[HSE06] ferroelectric NbLiO3 [#161], F interstitial (remark: a lower state may be missing; the guest may have taken a host atom's site; the host's gap is unsure; this method missed its lab check): charge-state transition level (1+/1−) referenced to the VBM = 2.62 eV, charge-state transition level (1+/1−) under the CBM = 2.51 eV
[DD-RSH-CAM] ZrHfO4 [#4], Pd interstitial, chemically ordered alloy (remark: a lower state may be missing; less sure for a partly filled d or f shell; a charge may not be stable; this method missed its lab check): charge-state transition level (3−/4−) referenced to the VBM = 5.90 eV, charge-state transition level (3−/4−) under the CBM = 0.83 eV
[G0W0@r2SCAN + r2SCAN relaxation energies] YAG (Al5Y3O12) [#230], substitutional Re on the Al site, lattice site of multiplicity 16 and Wyckoff letter a, bonded to 6 O, bond lengths averaging 1.92 Å (remark: spin-orbit coupling matters here, and is left out; less sure for a partly filled d or f shell; a charge may not be stable; the host's gap may be too narrow; not converged with the cell's size; not checked against measurements): charge-state transition level (1−/2−) referenced to the VBM = 6.23 eV
[DD-RSH-CAM] Al8SbAs7 [F-43m], W on Al's site, an ordered alloy, on the 16e site with 3 As + 1 Sb neighbours at a mean 2.49 Å (remark: spin-orbit coupling matters here, and is left out; less sure for a partly filled d or f shell): charge-state transition level (1+/0) referenced to the VBM = 1.18 eV, charge-state transition level (1+/0) under the CBM = 0.60 eV
[r2SCAN with HSE06 band edges] ceria (CeO2) [Fm-3m], Ni on Ce's site (remark: less sure for a partly filled d or f shell; r2SCAN misplaces the host's 4f levels; the host's gap may be too narrow; this method missed its lab check): charge-state transition level (5+/3+) referenced to the VBM = 0.76 eV, charge-state transition level (5+/3+) under the CBM = 2.87 eV, charge-state transition level (1+/1−) referenced to the VBM = 1.44 eV, charge-state transition level (1+/1−) under the CBM = 2.19 eV, charge-state transition level (1−/2−) referenced to the VBM = 1.93 eV, charge-state transition level (1−/2−) under the CBM = 1.70 eV
[r2SCAN] interstitially incorporated Au in amorphous Al2O3, averaged over the lowest-energy site in each cell (remark: not checked against measurements; a learned potential made the glass): charge-state transition level (3+/1+) referenced to the VBM = 0.17 eV, charge-state transition level (1+/1−) referenced to the VBM = 2.25 eV
[r2SCAN] extra silver atom in organosilicate glass (SiCOH) in which every Si bears one methyl group, averaged over the lowest-energy site in each cell (remark: not checked against measurements; the glass is a bond-switching model; inside a band): charge-state transition level (2+/1+) referenced to the VBM = -1.11 eV
[HISS] monoclinic ZrO2 [#14], substitutional Zn on the Zr site, total spin moment of 2 μB in the +2 charge state and 1 μB in the +1 charge state (remark: the same atoms are lower as another defect; one charge is never the lowest (negative U); the host itself traps this carrier about as well; this method missed its lab check): charge-state transition level (2+/1+) referenced to the VBM = 1.20 eV, charge-state transition level (2+/1+) under the CBM = 4.94 eV
[HSE06] monoclinic HfO2, pair made of substitutional Ba on the Hf site and an O vacancy defect, lowest formation energy configuration for each q (remark: not checked against measurements): charge-state transition level (0/1−) referenced to the VBM = 4.67 eV, rate of change with pressure of ET − EV for the (0/-1) level = 11 meV/GPa, ∂(E_CBM − ε(0/-1))/∂P = -10 meV/GPa
[DD-RSH-CAM] rhombohedral TiBaO3 [#160], substitutional Co on the Ba site (remark: less sure for a partly filled d or f shell; this method missed its lab check): charge-state transition level (0/1−) referenced to the VBM = 4.51 eV, charge-state transition level (0/1−) under the CBM = 0.68 eV
[DD-r2SCAN] wurtzite BeO [#186], pair made of substitutional B on the Be site and substitutional Li on the Be site, lowest formation energy configuration for each q (remark: the pair may not be bound; its two charges lie on unlike sites or axes; not checked against measurements): charge-state transition level (0/2−) referenced to the VBM = 9.37 eV, rate of change with pressure of ET − EV for the (0/-2) level = 29 meV/GPa, ∂(E_CBM − ε(0/-2))/∂P = 21 meV/GPa
[rev-vdW-DF2] free-standing puckered GeSe ML with Si at one Ge site (remark: an unsure charge correction; such values missed their lab check): charge-state transition level (0/2−) referenced to the VBM = 1.53 eV, charge-state transition level (0/2−) under the CBM = -0.34 eV, vacuum-referenced (0/-2) charge transition level = -3.18 eV
[r2SCAN+rVV10 with spin–orbit coupling] an adatom of Ni on free-standing monolayer MoS2 (2H) under 2% biaxial tension (remark: such values missed their lab check): charge-state transition level (1+/0) referenced to the VBM = -0.13 eV, charge-state transition level (1+/0) under the CBM = 1.42 eV, vacuum-referenced (+1/0) charge transition level = -6.15 eV
[G0W0@r2SCAN + r2SCAN relaxation energies] InAlP2 [P-4m2], Ru on In's site (remark: less sure for a partly filled d or f shell; not converged with the cell's size; not checked against measurements): charge-state transition level (1+/0) referenced to the VBM = 1.00 eV
[HISS] cubic Y2O3 [Ia-3], Co on Y's site, on the Y site with 6 O neighbours at a mean 2.28 Å, net spin 3 μB at charge -1 and 2 μB at charge -2, in a metastable form at charge -1 (remark: this method missed its lab check): charge-state transition level (1−/2−) referenced to the VBM = 5.71 eV, charge-state transition level (1−/2−) under the CBM = 0.71 eV
[DD-r2SCAN] zinc-blende ZnS, pair made of substitutional Ag on the Zn site and a Zn vacancy defect, lowest formation energy configuration for each q (remark: the pair may not be bound; not checked against measurements): charge-state transition level (2−/3−) referenced to the VBM = 2.14 eV, rate of change with pressure of ET − EV for the (-2/-3) level = 9 meV/GPa, ∂(E_CBM − ε(-2/-3))/∂P = 52 meV/GPa